Computed values

clean Si0.75Ge0.25(001)-2×1, reaction BH3(g) → BH2* + H* (dissociative adsorption) at the two atoms of one dimer (bare Si and bare Si), 2.41 nm² cell / r2SCAN+rVV10 (remark: one random arrangement of the alloy) / length of the new B-Si bond in the product: 1.94 Å / length of the new H-Si bond in the product: 1.50 Å
clean Si(001)-(2×1) with a single substitutional C in the top layer, at the nearest equivalent site not directly bonded to the reaction site, reaction BH3(g) → BH2* + H* (dissociative adsorption) at the two atoms of one dimer (bare Si and bare Si), periodic surface cell, 2.36 nm² / r2SCAN+rVV10 / length of the new B-Si bond in the product: 1.95 Å / length of the new H-Si bond in the product: 1.50 Å